First-principles data

AgPd5Se (P4/mmm, no. 123) / HSE06 hybrid DFT / bulk modulus 141 GPa